Computed values

D022-TiNi$_3$ | MACE-MPA-0 (machine-learned potential) | incompressibility: 180 GPa
rhombohedral BaBiO$_3$, (11-20) surface, 6.2 Å thick | HSEsol | ionisation energy: 5.95 eV
Sb$_4$AsTe$_7$ [P-3m1] | DFT-LDA | average DOS within approximately ±0.4 eV of the Fermi level: 0.391 states/eV per atom
TaMoN [Cm], (010) surface, 7.3 Å film | DFT (PBEsol) | specific surface energy: 2.96 J/m^2
NiSiP2 [P3m1] | r2SCAN+rVV10 | computed E$_{gap}$: 0.00 eV
Ta$_2$WMo$_2$S$_{10}$, neutral Vac$_{\mathrm{S}}$ center (next to 3 Mo) in a sheet, simulation box of 30 atoms | r2SCAN+D3(BJ) | computed width of the largest electronic gap close to E$_F$: 0.396 eV | computed highest occupied to lowest unoccupied eigenvalue gap: 0.103 eV
TiSe, (11-20) film, about 8 Å thick, with Te for the outermost Se | r2SCAN meta-GGA | computed E$_{gap}$: 0.00 eV
Zr$_4$Ti$_2$Ni$_9$ [Cm] | HSE06 hybrid DFT | average DOS within approximately ±0.4 eV of the Fermi level: 0.581 states/eV per atom
FeGa$_3$ [P4$_2$/mnm], Zr$_{\mathrm{Ga}}$ center (2-fold site), 1 of 24 replaced | r2SCAN meta-GGA (remark: doubtful) | cell parameter a: 6.317 angstrom | unit-cell parameter c: 6.297 angstrom | avg. dopant–NN distance (2 neighbors): 2.569 angstrom | ΔV/V (per-atom volumes): 1.095 %
WCu$_5$PtNi [I4mm] | MACE-MPA-0 (machine-learned potential) | VRH shear modulus G: 58.70 GPa | Hill Young's modulus E$_H$: 158.8 GPa | max. Γ phonon freq. (computed cell): 234.1 cm-1 | mixing energy relative to WPt$_6$Ni and WCu$_6$Ni in the P4/mmm structure: -11.41 meV/atom | Poisson's ratio (Hill): 0.352 | longitudinal acoustic velocity (polycrystalline average): 4.599 km/s
MgCu$_2$Se$_2$ [R-3m], (11-20) surface, 11.7 Å thick | vdW-DF-cx | ionisation energy: 4.99 eV
W3ReS4Se4 [Pmm2, no. 25], Te at the Se position (Te_Se) (site 2 of 2), 1 in 8 | r2SCAN+D3(BJ) | cell parameter a: 3.266 angstrom | b-axis length: 12.76 angstrom | unit-cell parameter c: 5.636 angstrom | avg. dopant–NN distance (3 neighbors): 2.694 angstrom | ΔV/V (per-atom volumes): 1.723 %
Pt$_3$Cu$_2$ [P-3m1], (10-10) surface, 4.7 Å thick | BEEF-vdW | average DOS within approximately ±0.2 eV of the Fermi level: 1.013 states/eV per atom
Ca$_2$ZrPbO$_6$ [R3] | DFT (PBEsol) | volume: 13.5 Å^3/atom
TiHfNbC$_3$ [I4mm], (110) surface, 4.5 Å thick | DFT (PBEsol) | E$_{vac}$ − E$_F$: 3.45 eV
KSO$_4$ [P-1], neutral Vac$_{\mathrm{K}}$ center, relative to the pure elements, supercell of 24 atoms | r2SCAN meta-GGA | E$_{form}$: 5.96 eV
YLu$_2$Au$_5$ [Amm2] | DFT (PBEsol) (remark: doubtful: the cell and its end members may not have kept one structure) | mixing energy relative to Y$_3$Au$_5$ and Lu$_3$Au$_5$ in the P-62m structure: 1.389 meV/atom
HfTa$_3$C$_4$ [Cmmm], neutral Vac$_{\mathrm{Hf}}$ center, simulation box of 32 atoms | DFT (PBEsol) | average DOS within approximately ±0.4 eV of the Fermi level: 0.258 states/eV per atom
Cd$_2$HgZnTe$_4$ [Pmm2] | r2SCAN meta-GGA | cell parameter a: 4.550 angstrom | b-axis length: 9.115 angstrom | unit-cell parameter c: 6.464 angstrom
Y$_2$Pd$_3$ZnSi$_4$ [P-4m2], Ni$_{\mathrm{Pd}}$ center (5-fold site), 1 of 12 replaced | r2SCAN meta-GGA | substitution energy: -0.16 eV
In$_3$Ga$_3$Al$_2$As$_8$ [Cm], Si$_{\mathrm{Al}}$ center (site 1 of 2), 1 of 6 replaced | HSE06 hybrid DFT (remark: doubtful: it includes the strain energy of another functional's geometry) | substitution energy: 2.16 eV
Ni10SnSiSe4 [Cmmm] | r2SCAN-L (remark: doubtful: it includes the strain energy of another functional's geometry) | formation enthalpy: -0.31 eV per atom
Cs$_2$NbCl$_4$I$_2$ [I4/mmm] | r2SCAN meta-GGA | volume: 35.9 Å^3/atom
Nb$_{15}$Ru [Pm-3m], neutral Vac$_{\mathrm{Nb}}$ center (site 1 of 4), simulation box of 32 atoms | TM | average DOS within approximately ±0.4 eV of the Fermi level: 1.223 states/eV per atom